Computed values

Within GGA-PBEsol, a tetragonal Cr2 Tl1(100) slab (I4/mmm) (7.6 Å film) (remark: doubtful) is found to have a surface energy per unit area of 1.53 J/m2.

When bulk GeSe2 (amorphous) is measured, the optical gap is 2.2 eV (optical absorption). Within HSE06@PBE, a cristobalite-like germanium diselenide(110) slab (I$\bar{4}$2d) (14.3 Å film) is found to have a computed band gap of 2.28 eV.